## a-InGaO (In:Ga = 1:2), O atom (bonded to 1 In and 2 Ga; 3.65 Å from the defect) at an O vacancy (charge +2; the missing O was bonded to 2 In and 1 Ga; nearest metals Ga at 2.0 Å, In at 2.1 Å, In at 2.5 Å, In at 3.0 Å and In at 3.2 Å)
HSE06 on r²SCAN geometries results
remark: such values missed their lab check; a learned potential made the glass
C_Q(¹⁷O): 7.06 MHz

## amorphous In2O3 (a-In2O3), O atom (neighbours In at 2.08 Å (which has 5 O), In at 2.12 Å (3 O), In at 2.15 Å (6 O); 2.79 Å from the defect) at an O vacancy (charge 0; the missing O was bonded to 3 In; nearest metals In at 1.8 Å, In at 2.0 Å, In at 2.6 Å, In at 3.5 Å and In at 3.8 Å)
r²SCAN ΔSCF results
remark: not checked against measurements; a learned potential made the glass; the structure isn't a minimum in HSE06
O 1s chemical shift in binding energy, referenced to the average of all O sites in the defect-free film: -0.30 eV

## Zr (zirconium) (P63/mmc, hexagonal), platinum diffusion via vacancies, on Zr's site, paired with a vacancy of Zr
RPBE on r²SCAN geometries results
remark: the same calculation in r2SCAN missed its lab check on differences between solutes
diffusion activation energy at the equilibrium vacancy concentration: 2.70 eV
extrinsic diffusion activation energy (fixed vacancy concentration): 0.65 eV

## H3PO4-mediated Mo–O bond scission in the MoO3 model cluster MoO2(OH)-OMoO2OH in water, no further explicit waters, etchant at 1 mol/L, a path on which the metal first binds the new group
ωB97M-V/SMD//B3LYP-D4 results
remark: this method missed its lab check; the metal has fewer neighbors than in many solids, so may react far more easily than its film; the metal may hold too few waters; ωB97M-V's barriers on metals are below measured ones; forms with a further bridge, which can be much lower, were left out
gas-phase ΔE_el part of the activation Gibbs energy at 25 °C: 58.1 kJ/mol
implicit-solvent correction to the activation free energy at 25 °C: -14.4 kJ/mol
ZPE correction to the activation free energy at 25 °C: -6.6 kJ/mol
thermal enthalpy term in the activation free energy at 25 °C: 0.0 kJ/mol
entropic contribution (−TΔS‡) to the Gibbs free energy of activation at 25 °C: -1.3 kJ/mol

## gaseous C2HF, name: fluoroacetylene
binary-encounter-Bethe (BEB) theory on G0W0 levels//ωB97X-D3(BJ) results
remark: not checked against measurements
electron-impact ionization rate constant (Maxwellian EEDF, T_e = 2 eV): 8.2e-17 m³/s
electron-impact ionization rate constant (Maxwellian EEDF, T_e = 3 eV): 7.5e-16 m³/s
electron-impact ionization rate constant (Maxwellian EEDF, T_e = 5 eV): 5.3e-15 m³/s
electron-impact ionization rate constant (Maxwellian EEDF, T_e = 10 eV): 3e-14 m³/s

## one additional F atom incorporated in an amorphous Ti42C17N41 matrix, in one cell, at the highest saddle of the easiest endless path, with nearby atoms Ti 1.99, Ti 2.03, Ti 2.50 Å away, without zero-point energy
r²SCAN results
remark: not checked against measurements; a site's energy may be too low, if the glass itself settled; a cell of the glass isn't fully settled; the settled glass's own saddles weren't calculated, which makes the barrier unsure; a most stable site has a host atom moved to another place, and a lower one may have been missed; for H in metallic glasses such barriers are mostly above the measured ones; a learned potential made the glass
activation energy for diffusion: 2.94 eV

## NiCl2(10-14), ligand transfer Cl* + HBr → Br* + HCl, which hands Br to a top Ni atom (originally bonded to 5 Cl), 1.44 nm² cell
r²SCAN+rVV10 results
remark: this method missed its lab check on barriers; the saddle may be that of another motion
activation barrier relative to the adsorbed state: 1.40 eV
transition state energy with respect to the separated reactants: 1.00 eV
barrier for the reverse step, starting from the adsorbed products: 0.18 eV

## HfO2/SiO2 on s-Si0.75Ge0.25(001) (pseudomorphic to Si), Si atom (bonded to 1 O at 1.63 Å, 1 S at 1.99 Å and 2 Ge at 2.45 to 2.46 Å; bonded to the added S; 0.1 Å into the Si0.75Ge0.25 from the Si0.75Ge0.25/SiO2 interface at the channel's lower face) at a Si dangling bond (backed by two Ge and one O) with added S (charge 0; spin moment 1 μB; 0.8 Å into the amorphous SiO2 from the Si0.75Ge0.25/SiO2 interface at the channel's lower face) in a stack
PBEsol ΔSCF on HSE06 geometries results
remark: atoms' shifts narrowly missed their lab check; one small model of the interface; the alloy is an ordered stand-in; includes a move of the unpaired electrons, which photoemission may not show; the frozen core made Si's shifts 12% too large in test molecules
Si 2p chemical shift due to final-state effects, relative to the same atom in the defect-free system: -0.43 eV

## fivefold site of FeF3(01-12), vacancy left by removing a top Fe atom (originally bonded to 5 F) and 3 F, 1.33 nm² cell
RPBE//r²SCAN+rVV10 results
remark: not checked against measurements
change in energy once the other metal atoms can change sites: -0.06 eV

## amorphous InGaZnO4 generated with a cooling rate of 270 K/ps, O atom (neighbours Zn at 1.97 Å (which has 4 O), In at 2.18 Å (6 O), In at 2.21 Å (5 O), In at 2.27 Å (4 O); 2.56 Å from the defect) at an O vacancy with one H 3.7 Å away (charge 0; as H on metal; the missing O was bonded to 2 In and 1 Ga; the metals nearest to the vacant site are In at 2.0 Å, Zn at 2.2 Å, Zn at 2.6 Å, Zn at 2.7 Å and Ga at 2.9 Å)
HSE06 on r²SCAN geometries results
remark: a learned potential made the glass; it may ionize in a larger cell
s contribution to the local spin moment in the PAW sphere: 0.016 electrons
p-electron spin moment of the atom within its PAW sphere: 0.071 electrons

## gas-phase conversion of TaI5 to Ta(PH2)I4 via protonolysis by PH3 with release of HI
ωB97X-D3(BJ) results
length of the new tantalum–phosphorus bond in the first reaction product: 2.44 Å
Mayer bond order (MBO) of the newly formed Ta–P bond in the first product: 1.24
charge on Ta in the first product from Hirshfeld population analysis: 0.31 e
length of the newly formed H–I bond in the second product: 1.61 Å
second-product Mayer bond order for the newly created H–I bond: 0.99

## a-GaZnO (Ga:Zn = 1:1), O atom (bonded to 1 Ga and 3 Zn; 3.39 Å from the defect) at an O vacancy (charge +2; the missing O was bonded to 1 Ga and 2 Zn; nearest metals Zn at 1.9 Å, Ga at 2.4 Å, Zn at 2.4 Å, Ga at 2.7 Å and Zn at 2.8 Å)
LAK on r²SCAN geometries results
remark: such values missed their lab check; a learned potential made the glass
C_Q(¹⁷O): -3.47 MHz